Co3Ru3Ge2Si in P-62m
functional: PBEsol
remark: doubtful: the cell and its end members may not have kept one structure
ΔH<sub>mix</sub> relative to Ru<sub>6</sub>Ge<sub>2</sub>Si (P-62m) and Co<sub>6</sub>Ge<sub>2</sub>Si (P-62m): 27.27 meV per atom